orthorhombic ZnNiY [No. 62], (100) facet, no spin | r²SCAN | surface energy σ 1.49 J/m^2
triclinic Al3Sm5BaSi9ON20 [No. 1] | r²SCAN | modulus of rigidity (G) 100 GPa | Young's modulus 250 GPa
rhombohedral Ag2GeTeO6 [No. 146] | r²SCAN | mass density 6.60 g cm⁻³ | energy above the lowest-energy combination of other phases -7 meV/atom | cohesive energy per atom 3.92 eV atom⁻¹
orthorhombic Zr2SiAs3 [No. 31] | r²SCAN | V/N 18.6 Å³/atom
orthorhombic Hf3SiN [No. 63], (010) facet, slab: large | RPBE | H adsorption energy (RPBE) -0.885 eV
HfTaSe [P4/nmm] | r²SCAN+D4 | ΔH_f -0.87 eV atom⁻¹
tetragonal RhLa3Se2 [No. 139] | r²SCAN | bulk modulus B_0 65 GPa
Ca2ZnSeS2 [Cmc21] | HSE | calculated band gap 3.23 eV